HfB2, (11-20) film, about 8 Å thick, with Sc for the outermost Hf by rev-vdW-DF2 => DOS within ~0.2 eV of EF 0.386 states/eV per atom